{"compound": "amorphous In-Zn-O with In:Zn = 2:1", "system": "In atom (bonded to 6 O at 2.12 to 2.42 Å), non-defective cell, melt-quench realization 8", "method": "r²SCAN with semicore states", "remark": "such values missed their lab check, which had only other elements; a learned potential made the glass", "nuclear quadrupole interaction constant C_Q(¹¹⁵In) [MHz]": 119}
{"compound": "amorphous In-Zn-O with In:Zn = 5:1", "system": "In atom (bonded to 5 O; 3.87 Å from the defect) at an O vacancy (charge +2; the missing O was bonded to 3 In; nearest metals In at 1.9 Å, In at 2.1 Å, In at 3.0 Å, In at 3.6 Å and In at 3.7 Å)", "method": "r²SCAN", "remark": "such values missed their lab check, which had only other elements; a learned potential made the glass; includes a lasting rearrangement of the glass", "nuclear quadrupole interaction constant C_Q(¹¹⁵In) [MHz]": -182, "EFG asymmetry parameter η": 0.15}
{"compound": "amorphous In-Ga-O with In:Ga = 2:1", "system": "In atom (neighbours O at 2.11, 2.16, 2.32, 2.33 and 2.38 Å; H at 1.85 Å; nearest metal In at 3.28 Å; 1.85 Å from the defect) at interstitial H (charge -1; as H on metal; nearest metals In at 1.8 Å, In at 2.0 Å, In at 2.1 Å, Ga at 3.2 Å and In at 3.5 Å)", "method": "r²SCAN", "remark": "such values missed their lab check, which had only other elements; a learned potential made the glass; usually not the lowest form at this charge", "nuclear quadrupole interaction constant C_Q(¹¹⁵In) [MHz]": -247, "EFG asymmetry parameter η": 0.73}